Ba2NbMoO6 [Fm-3m], Cr substituting for Mo, 1 in 4 by r2SCAN+rVV10 -> N(E) within ~0.4 eV of EF 0.118 states/eV per atom, spin polarization near the Fermi level 16.70 %, M_tot per cell 11.58 Bohr magnetons, highest spin magnetic moment among all atomic sites 2.560 Bohr magnetons
Zr3CuAl3Si2 [P31m, trigonal], Pb_Al, 1/9 substitution by DFT (PBEsol) -> N(E) within ~0.4 eV of EF 0.421 states/eV per atom
BaMg5Ga2 [Immm, orthorhombic], V_Ba[0], 32-atom host supercell by DFT (PBEsol) -> N(E) within ~0.4 eV of EF 0.447 states/eV per atom
Sr2ZnGa2 [C2/m, monoclinic] by HISS -> N(E) within ~0.4 eV of EF 0.479 states/eV per atom
HfAlC2 [P4/mmm, tetragonal], Al_Hf[0], 32-atom host supercell by DFT-LDA -> N(E) within ~0.4 eV of EF 0.523 states/eV per atom
Ba2AuCu3As4 [C222, orthorhombic], Sn_As (site 1 of 3), 1/12 substitution by GAM -> N(E) within ~0.4 eV of EF 0.356 states/eV per atom
ordered La2Cu3Zn0.5Cd0.5Sn4 [I-42m, tetragonal] by DFT (r2SCAN) -> N(E) within ~0.4 eV of EF 0.282 states/eV per atom, mixing energy relative to La2Cu3ZnSn4 and La2Cu3CdSn4 in the P-4m2 structure 0.755 meV per atom
NiCu2Al [I4/mmm], Ge substituting for Al, 20% Ge by hybrid DFT (HSE06) -> N(E) within ~0.4 eV of EF 0.291 states/eV per atom